Computed values

| crystal | symmetry | method | result |
|---|---|---|---|
| lithium barium europium oxide LiBaEuO3 | #63 | r2SCAN | volume magnetization μ0M 0.77 T |
| C22H18CuN2O18Yb2 | P-1 | r2SCAN+rVV10 | Yb 4f PDOS per atom integrated over occupied states 13.1; occupied Yb 4f band centre relative to the VBM -1.87 eV; Cu 3d PDOS per atom integrated over occupied states 9.2; occupied Cu 3d band centre relative to the VBM -2.20 eV; C 2p PDOS per atom integrated over occupied states 2.3; occupied C 2p band centre relative to the VBM -5.51 eV |